According to DFT-PBEsol, Mn2Fe3Ni7 in Fmmm (-0.5% biaxial strain in the (001) plane) has a length of lattice vector a of 4.939 Å, a unit-cell edge length b of 6.964 Å, a lattice parameter c of 15.05 Å, a density of 8.831 g/cm3, a nearest-neighbor distance averaged over all atoms of 2.460 Å and a minimum first-shell distance around Mn of 2.470 Å.
At the PET-MAD-S 1.6+D3(BJ) (machine-learned potential) level, BiSbSeTe2 in Cm, #8 (ε = -2.4% along [100], all other strain components zero) shows an energy relative to the unstrained structure of 2.133 meV/atom and a uniaxial stress (tension positive) of -0.931 GPa.
At the PET-OMat-S (machine-learned potential) level, Al4Cu3Ni in R3, #146 shows a V/N of 13.2 Å^3/atom.
At the DFT-PBE level, Se6TaTe2W3 in Pmm2, #25 (remark: doubtful) shows an average DOS within approximately ±0.4 eV of the Fermi level of 0.268 states/eV per atom.
At the DFT (LDA) level, AlB3GaN5 in R3m, #160 ((11-20)-plane biaxial strain: +0.75%) shows a calculated VBM–CBM gap of 2.31 eV.
At the PW91 level, C2SiTa in R3m, #160 (remark: doubtful: it includes the strain energy of another functional's geometry) shows an E_f of 0.05 eV per atom.
At the DFT (LDA) level, Zn4HfSiO8 in I-4 (remark: doubtful) shows a harmonic average of the effective mass of holes over crystal directions of 2.774 m0.
According to DFT-r2SCAN, N2O3Zr3 in Cmc2_1, #36 ((001)-plane biaxial strain: -1.5%) has a length of lattice vector a of 3.908 Å, a unit-cell edge length b of 10.59 Å, a lattice parameter c of 10.93 Å, a density of 5.138 g/cm3, a nearest-neighbor distance averaged over all atoms of 2.058 Å and a minimum first-shell distance around N of 2.028 Å.
At the DFT-PBEsol level, ClCr2N in P3m1, #156 (remark: doubtful) shows an E_f of -0.43 eV per atom.
At the DFT-PBE level, ordered GaP0.5Sb0.5 in F-43m, #216 shows a V/N of 25.3 Å^3/atom.
At the PET-MAD-S 1.6 (machine-learned potential) level, Ir2PdPtSi4 in Pm, #6 shows a V/N of 14.6 Å^3/atom.
According to PBE+D3(BJ), hafnium ditelluride in P-3m1, #164 ((0001)-plane biaxial strain: -1%) has a minimum optical phonon frequency ω_min at the Γ point (imaginary modes negative) of 103.6 cm^-1.
At the DFT-PBE level, ordered Hf0.75Ti0.25Si2 in C222, #21 ((001)-plane biaxial strain: +1%) shows a maximum first-shell bond length around hafnium of 3.341 Å and an out-of-plane strain ε_⊥ for the (001) orientation of -0.328 %.
At the SevenNet-l3i5 (machine-learned potential) level, ordered Hf0.5Zr0.5N in P4/mmm, #123 ((001)-plane biaxial strain: +3%) shows an energy relative to the unstrained structure of 33.17 meV/atom and a mean biaxial stress (tension positive) of 13.76 GPa.
At the RPBE level, PbTe2Zn in R-3m, #166 (fixed SnZnTe2 cell) shows an average DOS within approximately ±0.2 eV of the Fermi level of 0.174 states/eV per atom and an average v_F of 5.858 10⁵ m/s.
According to PET-OMat-S (machine-learned potential), PtSiTi in F-43m, #216 has a V/N of 16.6 Å^3/atom.